Simulation summary

amorphous InGaZnO4 (a-InGaZnO4), Zn atom (neighbours O at 1.87, 1.91, 1.94 and 2.09 Å; nearest metal Zn at 3.07 Å; 3.91 Å from the defect) at interstitial H (charge 0; as H on metal; nearest metals Zn at 1.7 Å, Ga at 2.4 Å, In at 2.7 Å, Zn at 2.8 Å and Ga at 2.9 Å) | LAK on r²SCAN geometries (remark: a learned potential made the glass; the structure isn't a minimum in HSE06; this form is never the stable one in HSE06) | spin-up minus spin-down s-electron count in the atomic PAW sphere -0.001 electrons | n_p↑ − n_p↓ within the atomic PAW sphere 0.003 electrons | n_d↑ − n_d↓ in the atom's PAW sphere 0.010 electrons